Task: estimate the PET-MAD-S 1.6 (machine-learned potential) result for the (010) surface of HfTiN (space group No. 65) (thickness t = 3.7 Å).
Answer: γ_surf 2.7 J/m2

Task: estimate the SevenNet-0 (machine-learned potential) result for the (010) surface of Sb4Te5Se (space group No. 8) (thickness t = 4.2 Å).
Answer: γ_surf 0.1 J/m2

Task: estimate the PBEsol result for the (10-10) surface of Li5Al4 (space group P-3m1) (15.4 Å film).
Answer: γ_surf 1.0 J/m2

Task: estimate the SevenNet-l3i5 (machine-learned potential) result for the (100) surface of Sr2ZrTiO6 (space group No. 87) (thickness t = 8.4 Å).
Answer: γ_surf 1.0 J/m2

Task: estimate the PBEsol result for the (0001) surface of tin dioxide (space group No. 152) (thickness t = 10.4 Å).
Answer: γ_surf 0.6 J/m2

Task: estimate the LDA result for the (100) surface of MgAlB4 (space group Immm) (7.6 Å film) (remark: doubtful: it includes the strain energy of another functional's geometry).
Answer: γ_surf 2.9 J/m2

Task: estimate the PBEsol result for the (110) surface of Li3Cl2I (space group No. 139) (thickness t = 13.7 Å).
Answer: γ_surf 0.0 J/m2

Q: What does PBE+D3(BJ) give for the (11-20) surface of CdZnO2 (space group R3m) (5.0 Å film)?
A: The γ_surf is 1.1 J/m2.

Q: What does optB88-vdW give for the (001) surface of ScAg2 (space group No. 139) (thickness t = 13.5 Å)?
A: The γ_surf is 1.6 J/m2.

Q: What does LDA give for the (111) surface of antifluorite lithium selenide (thickness t = 17.2 Å)?
A: The γ_surf is 0.4 J/m2.

Task: estimate the PET-OMAD-S (machine-learned potential) result for the (100) surface of LaRu2As2 (space group No. 139) (thickness t = 4.2 Å).
Answer: γ_surf 1.3 J/m2

Q: What does optB88-vdW give for the (100) surface of ZrCuSiAs (space group No. 129) (thickness t = 9.1 Å) (remark: doubtful: it includes the strain energy of another functional's geometry)?
A: The γ_surf is 1.8 J/m2.

Measurements on InP (F-43m) find a surface energy of 0.86 J/m² (single crystal, (110) face, indentation bend fracture).
Q: What does PET-OMat-S (machine-learned potential) give for the (001) surface of rock-salt indium phosphide (thickness t = 16.4 Å)?
A: The γ_surf is 0.3 J/m2.

Task: estimate the PBE+D3(BJ) result for the (11-20) surface of InGaPSb (space group R3m) (6.3 Å film) (remark: doubtful: it includes the strain energy of another functional's geometry).
Answer: γ_surf 0.5 J/m2

Q: What does PBEsol give for the (110) surface of GeSiO4 (space group No. 20) (thickness t = 15.2 Å) (remark: doubtful: it includes the strain energy of another functional's geometry)?
A: The γ_surf is 0.9 J/m2.

Q: What does MACE-MPA-0 (machine-learned potential) give for the (10-10) surface of Ir3CuCo2Al6 (space group No. 164) (thickness t = 7.3 Å)?
A: The γ_surf is 2.1 J/m2.

Q: What does PBE give for the (11-20) surface of AlBN2 (space group No. 156) (thickness t = 4.3 Å) (remark: doubtful: it includes the strain energy of another functional's geometry)?
A: The γ_surf is 1.4 J/m2.

Task: estimate the PBEsol result for the (010) surface of CoCuSi2 (space group No. 26) (thickness t = 5.7 Å).
Answer: γ_surf 1.9 J/m2

Q: What does rVV10 give for the (010) surface of VGeSn (space group No. 43) (thickness t = 11.2 Å) (remark: doubtful: it includes the strain energy of another functional's geometry)?
A: The γ_surf is 0.9 J/m2.

Q: What does LDA give for the (10-10) surface of CoPd (space group No. 164) (thickness t = 6.8 Å)?
A: The γ_surf is 2.1 J/m2.

When ZrO2 (phase not stated) is measured, the mean surface energy is 0.6 J/m².
Task: estimate the rigid-ion Morse (force field) result for the (010) surface of zirconia (space group No. 62) (thickness t = 6.8 Å).
Answer: γ_surf 2.5 J/m2

Task: estimate the r2SCAN result for the (11-20) surface of Zr4C3N (space group No. 166) (thickness t = 6.6 Å) (remark: doubtful: it includes the strain energy of another functional's geometry).
Answer: γ_surf 3.2 J/m2

Q: What does WC give for the (0001) surface of rhombohedral indium oxide (thickness t = 4.8 Å) (remark: doubtful: it includes the strain energy of another functional's geometry)?
A: The γ_surf is 1.2 J/m2.

Task: estimate the PBEsol result for the (110) surface of TiMoN (space group No. 109) (thickness t = 5.9 Å).
Answer: γ_surf 2.9 J/m2

Q: What does PBEsol give for the (100) surface of InGa2N3 (space group Cmc21) (5.0 Å film)?
A: The γ_surf is 1.8 J/m2.

Q: What does EAM (force field) give for the (010) surface of WMo (space group Cmmm) (11.3 Å film)?
A: The γ_surf is 2.4 J/m2.

Task: estimate the revTPSS result for the (11-20) surface of InGaAlAs3 (space group No. 156) (thickness t = 8.2 Å) (remark: doubtful: it includes the strain energy of another functional's geometry).
Answer: γ_surf 0.5 J/m2

Task: estimate the LDA result for the (100) surface of hafnium oxide (space group No. 29) (thickness t = 10.5 Å) (remark: doubtful: it includes the strain energy of another functional's geometry).
Answer: γ_surf 1.9 J/m2

Task: estimate the PBE result for the (010) surface of FeCo (space group No. 65) (thickness t = 8.1 Å).
Answer: γ_surf 2.3 J/m2

In experiments on GaAs (F-43m), the surface energy is 0.76 J/m² ((110) face, fracture surface energy).
Q: What does SCAN give for the (001) surface of SC16 GaAs (space group Pa-3) (10.6 Å film) (remark: doubtful: it includes the strain energy of another functional's geometry)?
A: The γ_surf is 0.5 J/m2.

Task: estimate the r2SCAN result for the (10-10) surface of BaCl2 (space group P-62m) (20.7 Å film).
Answer: γ_surf 0.3 J/m2

Q: What does PBE give for the (110) surface of γ-TiAl (space group P4/mmm) (17.9 Å film)?
A: The γ_surf is 1.6 J/m2.